Computed values

fcc Ir(100) with one surface Ir vacancy per cell, 118 Å² surface cell by r²SCAN + Boltzmann transport (remark: this method missed its lab check) => degree of diffuse electron scattering, 1 - p (0 when purely specular) 0.529, dρ/d(1/t) per surface in the thick-film limit 3.92 μΩ cm nm, diffuse electron scattering cross section per defect 31.0 Å², resistivity-thickness product increment from surface defects, per unit areal density (1 nm⁻²), referenced to the clean surface 2.30 μΩ cm nm
C* on hcp Ru(10-11), one adsorbate per cell, cut with its top layer 0.34 Å above the next, 105 Å² surface cell by r²SCAN + Boltzmann transport (remark: this method missed its lab check) => degree of diffuse electron scattering, 1 - p (0 when purely specular) 0.636, thickness-normalized surface resistivity contribution, Δρ·t per surface, thick film, current-direction average 5.74 μΩ cm nm, Δρ·d per surface, thick-film limit, I ∥ [1-210] 5.40 μΩ cm nm, Δρ·d per surface, thick-film limit, I ∥ [10-1-2] 6.07 μΩ cm nm, diffuse electron scattering cross section per defect 12.0 Å², resistivity-thickness product increment from surface defects, per unit areal density (1 nm⁻²), referenced to the clean surface 1.08 μΩ cm nm